1. orthorhombic SrHfBi2Sb2 [Aem2], +3% biaxial strain in the (100) plane: PET-MAD-S 1.6 (machine-learned potential) atomic volume 31.2 Å³/atom
2. trigonal InGa5N6 [P31m]: DFT (PBEsol) a-axis length 5.613 Å, c-axis length 5.264 Å, ρ 6.328 g cm⁻³, average nearest-neighbor distance 1.958 Å, smallest first-neighbour distance of gallium 1.926 Å, longest Ga bond length in the first coordination shell 1.973 Å
3. NbWS2Se2 [Pm], -1.5% uniaxial strain along [010]: GFN1-xTB (tight binding) N(E) within ~0.4 eV of E_F 0.527 states/eV per atom
4. tetragonal LaSc2S4I [P4/mmm], -2% uniaxial strain along [100]: DFT (PBEsol) atomic volume 29.6 Å³/atom
5. B2NAs [Cm], on the lattice of B2NP: DFT-LDA N(E) within ~0.2 eV of E_F 0.144 states/eV per atom
6. HgClI [P-4m2]: LAK electron band mass 0.23 m₀
7. Ge2S3Se, 2D form: DFT (PBE) (remark: doubtful) electron affinity (EA) 5.89 eV
8. orthorhombic RbBaI3 [Pnma], on the lattice of RbPbI3: DFT (PBE) (remark: doubtful) harmonic mean of the directional hole effective masses 1.225 m₀